Calculated properties

We ran SevenNet-0 (machine-learned potential) on a neutral nitrogen vacancy (site 3 of 3) in B$_6$N$_3$P$_2$As in P3m1 (48-atom cell, from the pure elements) (remark: doubtful: the cell, or its vacuum, may be too small for this result) and found that its defect formation enthalpy ΔH$_f$ is 1.82 eV. We ran MACE-MPA-0+D3(BJ) (machine-learned potential) on GeSbSe in C2/m and found that its shear modulus (VRH average) is 11.98 GPa, its Hill Young's modulus E$_H$ is 32.09 GPa and its Poisson's ratio (Voigt–Reuss–Hill average) is 0.340. We ran PET-OMat-S (machine-learned potential) on antimony substituting for selenium (site 4 of 7) in Hf$_2$Zr$_3$Se$_7$Te$_3$ in P1 (1 in 14) (remark: doubtful: it includes the strain energy of another functional's geometry) and found that its energy of substitution is 2.28 eV. We ran PBEsol+DMFT on TiRuO$_4$ in P2$_1$/c and found that its largest long-lived d-shell local moment in the paramagnetic state is 1.198 μB, its maximum instantaneous local moment of a d shell is 1.859 μB and its ratio of the quasiparticle effective mass to the band mass is 2.455. When Co$_4$Pd$_2$Ni in R3m is calculated with EAM (force field), the shear modulus (VRH average) is 60.19 GPa, the Hill Young's modulus E$_H$ is 161.8 GPa, the C11 is 270.7 GPa, the C12 is 131.2 GPa, the C13 is 115.9 GPa and the C33 is 291.6 GPa. We ran TM on the (010) surface of Cr2Ag2SbS6 in C2/m (5.4 Å film) and found that its IP is 5.20 eV. We ran HISS on Ta$_5$Nb$_2$Ni$_6$(10$\bar{1}$1) in R$\bar{3}$m (4.2 Å film) and found that its calculated E$_{gap}$ is 0.00 eV. We ran r²SCAN on aluminum substituting for molybdenum in Cr3Si-type Mo$_3$Sn (1 in 24) and found that its average DOS within approximately ±0.4 eV of the Fermi level is 0.546 states/eV per atom.